crystal	space group	theory	mixing enthalpy with respect to P4/mmm ScHfPt6 and P4/mmm ScHfPd6 [meV per atom]
ScHfPd4Pt2	P-4m2	MACE-MPA-0 (machine-learned potential)	-7.256